Q: What does rVV10 give for C31H19N3 (Cc, monoclinic)?
A: The cell length a is 16.56 Å, the b is 14.05 Å, the c-axis length is 9.120 Å, the calculated density is 1.364 g/cm3, the average nearest-neighbor distance is 1.169 Å and the ∠(a, c) of the conventional cell is 95.69 °.

Task: estimate the HSE06 result for CsBrF2 (R-3m, rhombohedral) (fixed CsClF2 cell) (remark: doubtful: it relaxed to a cell whose proportions differ from the given one's by over 8%).
Answer: calculated Eg (direct) 5.130 eV and orientationally averaged effective hole mass (harmonic average) 3.589 m_e

Q: What does HSE06 give for Sn2AgAuNi (P3m1, trigonal) (fixed PdAuAgSn2 cell)?
A: The calculated Eg is 0.0 eV.

Q: What does r²SCAN-L give for Fe4Ir8In3Ga (Pm-3m) (on the lattice of Fe4Co8In3Ga)?
A: The calculated Eg is 0.0 eV.

Q: What does r²SCAN give for AlYGeO5 (Pbam, orthorhombic) (ε_biax = +1.5% in the (010) plane)?
A: The cell length a is 7.356 Å, the b is 8.253 Å, the c-axis length is 5.698 Å, the calculated density is 5.156 g/cm3, the average nearest-neighbor distance is 1.897 Å and the minimum first-shell coordination distance d_min of Y is 2.255 Å.

Q: What does r²SCAN give for ordered Mg0.2Cd0.6Zn0.2S0.6Se0.4 (Cm, monoclinic) (Cm ordering, 37% unlike pairs)?
A: The volume per atom is 25 A^3/atom.

Q: What does MACE-MPA-0 (machine-learned potential) give for HfSrN2O8 (P-3, trigonal)?
A: The ΔEf is -1.4 eV atom⁻¹.

Task: estimate the GGA-PBEsol result for AlCu2Nb (P63/mmc, hexagonal).
Answer: calculated Eg 0.0 eV

Q: What does B1WC give for F (I4/m, tetragonal)?
A: The calculated Eg is 5.9 eV.

Q: What does MACE-MPA-0 (machine-learned potential) give for AuIrMo (P21/m, monoclinic)?
A: The volume per atom is 16 A^3/atom.

Q: What does r²SCAN+D3(BJ) give for COS (R3m) (at 1 GPa)?
A: The volume per atom is 19 A^3/atom.

When GaMn3 (tetragonal DO22, I4/mmm) is measured, the band gap is 0 eV (a metal, no gap).
Task: estimate the HSE06 result for GaMn3 (Pmm2, orthorhombic).
Answer: calculated Eg 0.0 eV

Task: estimate the HISS result for MnCs3Cl5 (I4/mcm, tetragonal).
Answer: volume per atom 36 A^3/atom

Q: What does SCAN give for Y2LaCaTe4 (Imma, orthorhombic) (Imma ordering, 62% unlike pairs)?
A: The mean density of states in a window of roughly ±0.4 eV centred on EF is 0.529 states/eV per atom.

Task: estimate the LDA result for NiCu3Zr12 (I4/mmm, tetragonal).
Answer: mean density of states in a window of roughly ±0.4 eV centred on EF 0.954 states/eV per atom

Task: estimate the HSE06+D3(BJ) result for Hf3SSe3Te2 (Cm, monoclinic) (ε_biax = -0.8% in the (100) plane).
Answer: calculated Eg 0.4 eV